orthorhombic W2IrNi [Pmm2] | MACE-MPA-0 (machine-learned potential) | bulk modulus 309 GPa
orthorhombic Ir2NiCuAl4 [Cmmm] | MACE-MPA-0 (machine-learned potential) | bulk modulus 193 GPa
ScInS2 [P63/mmc] | PET-OMAD-S (machine-learned potential) | bulk modulus 53 GPa
tetragonal NaBaTi2O6 [P4/mmm] | SevenNet-0 (machine-learned potential) | bulk modulus 156 GPa